According to r2SCAN+rVV10, a (10-1) slab of MnSn5Se6 (space group C2/m) (terminated by Se over MnSn5Se4, from the bulk band edges) has an ionization potential (IP) of 4.1 eV.
According to r²SCAN, a (011) slab of LiLa2IrO6 (space group P2_1/c) (terminated by 2 Li over O, from the bulk band edges) has an ionization potential (IP) of 3.1 eV.
At the HSE level, a (110) slab of CdGa2SnAs4 (space group I-42m) (terminated by half a layer of Ga2As2 over CdSnAs2, from the bulk band edges) shows an ionization potential (IP) of 4.7 eV.
According to r2SCAN+rVV10, the (110) surface of SrHgGeSe4 (space group Ama2) (ending in 2 Se over 2 Se and Hg, from the bulk band edges) has an ionization potential (IP) of 5.6 eV.
According to HSE, a (110) slab of inverse spinel NiAl2O4 (space group P4_122) (terminated by Al over 2 O, from the bulk band edges) has an ionization potential (IP) of 6.7 eV.
At the HSE level, a (21-30) slab of wurtzite ZnO (terminated by ZnO over ZnO, from the bulk band edges) shows an ionization potential (IP) of 7.0 eV. In the lab, ZnO (P63mc) shows an ionisation energy of 7.92 eV.
According to HSE, a (010) slab of La3InO6 (space group Cmc2_1) (terminated by 2 O over O and 3 La, from the bulk band edges) has an ionization potential (IP) of 6.8 eV.
At the r²SCAN level, a (001) slab of Ca2CuFeO3S (space group P4/nmm) (terminated by half a layer of Cu over S, from the bulk band edges) shows an ionization potential (IP) of 5.2 eV.
At the r²SCAN level, a (001) slab of Ag3AsS4 (space group I-42m) (terminated by half a layer of Ag over 2 S, from the bulk band edges) shows an ionization potential (IP) of 5.4 eV.
At the r2SCAN+rVV10 level, a (100) slab of B1 CaSe (terminated by CaSe over CaSe, from the bulk band edges) shows an ionization potential (IP) of 4.9 eV.
At the HSE level, a (011) slab of CuInSeS (space group I2_12_12_1) (terminated by Se over In, from the bulk band edges) shows an ionization potential (IP) of 5.7 eV.
According to HSE, a (010) slab of Y2WO6 (space group P2_12_12_1) (terminated by half a layer of Y over 4 O, 3 O, YO, Y, 3 O, W2O, W2O, 3 O, Y, YO, 3 O, 4 O, 4 Y and 4 O, from the bulk band edges) has an ionization potential (IP) of 6.8 eV.
According to HSE, a (100) slab of Cu2ZnSnSe2S2 (space group Fmm2) (terminated by ZnSnSe2 over Cu2S2, from the bulk band edges) has an ionization potential (IP) of 5.7 eV.
At the HSE level, a (011) slab of Ba2SiTe2Se2 (space group P2_1/m) (terminated by BaTe over Se, from the bulk band edges) shows an ionization potential (IP) of 4.7 eV.
According to r²SCAN, a (0001) slab of alpha-Ge3N4 (terminated by 3 N over 3 Ge, from the bulk band edges) has an ionization potential (IP) of 6.8 eV.
At the r²SCAN level, the (112) surface of scheelite-type YVO4 (space group I41/a) (ending in O over O, from the bulk band edges) shows an ionization potential (IP) of 7.6 eV.